Computed values

Calculations on Ge-substituted wurtzite Al₀.₇₅Sc₀.₂₅N (cation-site fraction 12.5%) with compensating cation vacancies (cation-site fraction 4.17%) (zero stress, single Al₂₈Sc₁₂Ge₆N₄₈ SQS, homogeneous polarization switching via the nonpolar h-BN-like phase) with PBEsol (remark: not checked against measurements) yield a switching barrier of 118.5 meV per formula unit, an energy of the reversed state relative to the start, with the dopants left in place of 7.6 meV per formula unit and a spontaneous polarization (half the charge switched along c) of 111.9 μC/cm².
Calculations on polar orthorhombic (Pca21) HfO2 with W on 6.25% of the cation sites and compensating vacancies on 3.12% of the cation sites (stress-free, one quasi-random Hf29W2O64 cell, lowest unconstrained path found for polarization reversal in 32 formula units) with r²SCAN+rVV10 (remark: not checked against measurements) yield a switching barrier of 50.6 meV per formula unit.
Calculations on HfO₂ (polar orthorhombic Pca2₁) doped with Ba on 3.12% of the cation sublattice and charge-balanced by vacancies on 1.56% of O sites (0% biaxially strained (001) film, disorder represented by a single Hf₃₁BaO₆₃ SQS, concerted polarization flip along the tetragonal pathway) with r²SCAN+rVV10 (remark: not checked against measurements; the tetragonal structure is distorted) yield a switching barrier of 78.7 meV per formula unit, an energy of the reversed state relative to the start, with the dopants left in place of 53.9 meV per formula unit and a spontaneous polarization (half the charge switched along c) of 48.6 μC/cm².
Calculations on Hf₀.₅Zr₀.₅O₂ (polar orthorhombic Pca2₁) doped with Ca on 3.12% of the cation sublattice and charge-balanced by vacancies on 1.56% of O sites (+2% biaxially strained (111) film, disorder represented by a single Zr₁₆Hf₁₅CaO₆₃ SQS, concerted polarization flip, polar and spacer layers exchanging roles) with PBEsol (remark: not checked against measurements; another path to the same state is lower) yield a switching barrier of 69.9 meV per formula unit.
With PBEsol, we obtain for ZrO₂ (polar orthorhombic Pca2₁) doped with Y on 6.25% of the cation sublattice and charge-balanced by vacancies on 1.56% of O sites ((111)-oriented film at -1% epitaxial strain, biaxial, one Zr₃₀Y₂O₆₃ special quasirandom structure, uniform switching through the Pbcm phase, oxygen ions passing through the cation planes) (remark: not checked against measurements) a switching barrier of 131.3 meV per formula unit, an energy of the reversed state relative to the start, with the dopants left in place of 5.0 meV per formula unit and a spontaneous polarization (half the charge switched along c) of 65.8 μC/cm².
Calculations on Lu,Nb-codoped polar orthorhombic ZrO₂ (Pca2₁) with 6.25% Lu and 6.25% Nb on the cation sites (zero stress, single Zr₂₈Lu₂Nb₂O₆₄ SQS cell, homogeneous polarization switching with polar and spacer layers interchanged) with r²SCAN+rVV10 (remark: not checked against measurements; the band's highest image may be no saddle; another path to the same state is lower) yield a switching barrier of 99.1 meV per formula unit.
Calculations on wurtzite GaN with Y on 33.3% of the cation sites ((0001) film at -2% biaxial strain, one quasi-random Ga32Y16N48 cell, lowest unconstrained path found for polarization reversal in 48 formula units) with r2SCAN (remark: not checked against measurements) yield a switching barrier of 45.6 meV per formula unit.
With r2SCAN, we obtain for polar orthorhombic (Pca21) Hf0.5Zr0.5O2 ((111) film at +2% biaxial strain, one quasi-random Hf16Zr16O64 cell, uniform polarization reversal with oxygen crossing the cation planes, through Pbcm) (remark: not checked against measurements) a switching barrier of 178.2 meV per formula unit and a spontaneous polarization (half the charge switched along c) of 72.7 μC/cm².
With r²SCAN+rVV10, we obtain for polar orthorhombic HfO₂ with Si substituting for 6.25% of the cations (-1% biaxially strained (111) film, disorder represented by a single Hf₃₀Si₂O₆₄ SQS, concerted polarization flip, polar and spacer layers exchanging roles) (remark: not checked against measurements; another path to the same state is lower) a switching barrier of 38.7 meV per formula unit.
Calculations on Pca2₁ HfO₂ with 3.12% La on cation sites and 1.56% F on anion sites (zero stress, single Hf₃₁LaO₆₃F SQS cell, homogeneous polarization switching with polar and spacer layers interchanged) with r²SCAN+rVV10 (remark: not checked against measurements) yield a switching barrier of 88.6 meV per formula unit, an energy of the reversed state relative to the start, with the dopants left in place of 13.5 meV per formula unit and a spontaneous polarization (half the charge switched along c) of 52.1 μC/cm².
Calculations on Ge-substituted wurtzite AlN (cation-site fraction 6.25%) with compensating cation vacancies (cation-site fraction 2.08%) (zero stress, single Al₄₄Ge₃N₄₈ SQS, lowest-energy unconstrained switching path found, 48 f.u. reversed) with PBEsol (remark: not checked against measurements) yield a switching barrier of 78.6 meV per formula unit.
Calculations on Gd–Ga co-doped polar o-phase Hf₀.₅Zr₀.₅O₂ (Pca2_1) with Gd on 6.25% and Ga on 6.25% of cation sites, compensated by vacancies on 3.12% of O sites (unstressed, one Hf₁₄Zr₁₄Gd₂Ga₂O₆₂ SQS, uniform polarization inversion, SA-type oxygen displacement across the cation planes, Pbcm structure on the path) with HSE06 on r²SCAN+rVV10 geometries (remark: not checked against measurements; includes an atom's hop to another site) yield a switching barrier of 186.3 meV per formula unit.
With HSE06 on r²SCAN+rVV10 geometries, we obtain for o-ZrO₂ (Pca2₁, polar) ((001) orientation, +1% biaxial strain, uniform P reversal, polar ↔ spacer layer exchange) (remark: not checked against measurements) a switching barrier of 41.9 meV per formula unit.
Calculations on ferroelectric orthorhombic (Pca2_1) HfO₂ with 1.56% uncompensated oxygen vacancies (per O site) ((001) film at +2% biaxial strain, Hf32O63 cell, uniform polarization reversal with oxygen crossing the cation planes, through Pbcm) with PBEsol (remark: not checked against measurements) yield a switching barrier of 157.2 meV per formula unit, an energy of the reversed state relative to the start, with the dopants left in place of -0.1 meV per formula unit and a spontaneous polarization (half the charge switched along c) of 69.1 μC/cm².
With r²SCAN+rVV10, we obtain for polar orthorhombic Hf₀.₅Zr₀.₅O₂ with Ge substituting for 6.25% of the cations ((001)-oriented film at -3% biaxial strain, single Hf₁₅Zr₁₅Ge₂O₆₄ special quasirandom structure, lowest unconstrained polarization-switching path found for 32 formula units) (remark: not checked against measurements) a switching barrier of 22.2 meV per formula unit.
Calculations on HfO₂ (polar orthorhombic, Pca2_1) with Sc on 6.25% of cation sites and O-site vacancies of which 1.56% of O sites are compensating and 1.56% uncompensated (zero stress, single Hf₃₀Sc₂O₆₂ SQS, lowest-energy unconstrained switching path found, 32 f.u. reversed) with PBEsol (remark: not checked against measurements; a path that begins at a vacancy wasn't tried) yield a switching barrier of 50.5 meV per formula unit.
With r2SCAN, we obtain for Y–Gd co-doped polar o-phase HfO₂ (Pca2_1) with Y on 3.12% and Gd on 3.12% of cation sites, compensated by vacancies on 1.56% of O sites (zero external stress, single Hf₃₀YGdO₆₃ SQS cell, concerted ferroelectric switching via tetragonal geometry) (remark: not checked against measurements; the tetragonal structure is distorted) a switching barrier of 68.3 meV per formula unit, an energy of the reversed state relative to the start, with the dopants left in place of 20.8 meV per formula unit and a spontaneous polarization (half the charge switched along c) of 47.4 μC/cm².
Calculations on wurtzite Al₀.₆₇Sc₀.₃₃N alloyed with Ca and Si at 4.17% and 4.17% of the cation sites, respectively (zero stress, single Al₂₈Sc₁₆Si₂Ca₂N₄₈ SQS, homogeneous polarization switching via the nonpolar h-BN-like phase) with LDA (remark: not checked against measurements) yield a switching barrier of 59.1 meV per formula unit, an energy of the reversed state relative to the start, with the dopants left in place of 8.6 meV per formula unit and a spontaneous polarization (half the charge switched along c) of 109.8 μC/cm².
With r2SCAN, we obtain for polar orthorhombic HfO₂ with Ce substituting for 6.25% of the cations (+1% biaxially strained (111) film, disorder represented by a single Hf₃₀Ce₂O₆₄ SQS, concerted polarization flip along the tetragonal pathway) (remark: not checked against measurements) a switching barrier of 67.0 meV per formula unit, an energy of the reversed state relative to the start, with the dopants left in place of 0.4 meV per formula unit and a spontaneous polarization (half the charge switched along c) of 47.1 μC/cm².
Calculations on La-doped wurtzite GaN with La on 16.7% of cation sites (zero stress, single Ga₄₀La₈N₄₈ SQS, homogeneous polarization switching via the nonpolar h-BN-like phase) with r2SCAN (remark: not checked against measurements) yield a switching barrier of 400.2 meV per formula unit, an energy of the reversed state relative to the start, with the dopants left in place of 9.4 meV per formula unit and a spontaneous polarization (half the charge switched along c) of 119.5 μC/cm².
With PBEsol, we obtain for B-doped wurtzite GaN with B on 4.17% of cation sites ((0001)-oriented film at 0% biaxial strain, single Ga₄₆B₂N₄₈ special quasirandom structure, lowest unconstrained polarization-switching path found for 48 formula units) (remark: not checked against measurements) a switching barrier of 108.4 meV per formula unit.
With LDA, we obtain for HfO₂ (polar orthorhombic Pca2₁) doped with Be on 3.12% of the cation sublattice and charge-balanced by vacancies on 1.56% of O sites (zero external stress, single Hf₃₁BeO₆₃ SQS cell, concerted ferroelectric switching via tetragonal geometry) (remark: not checked against measurements; the tetragonal structure is distorted) a switching barrier of 56.7 meV per formula unit, an energy of the reversed state relative to the start, with the dopants left in place of 4.5 meV per formula unit and a spontaneous polarization (half the charge switched along c) of 53.2 μC/cm².
Calculations on polar orthorhombic (Pca21) Hf0.5Zr0.5O2 with Y on 12.5% of the cation sites and Ta on 12.5% of the cation sites (stress-free, one quasi-random Hf12Zr12Y4Ta4O64 cell, uniform polarization reversal with the polar and spacer layers swapping roles) with HSE06 on r²SCAN+rVV10 geometries (remark: not checked against measurements; may be too low, as this method's own top may lie elsewhere; another path to the same state is lower) yield a switching barrier of 25.6 meV per formula unit.
Calculations on Pca2₁ HfO₂ with 6.25% V on cation sites and 3.12% N on anion sites (zero stress, single Hf₃₀V₂O₆₂N₂ SQS, lowest-energy unconstrained switching path found, 32 f.u. reversed) with LDA (remark: not checked against measurements; the saddle is unconfirmed) yield a switching barrier of 48.8 meV per formula unit.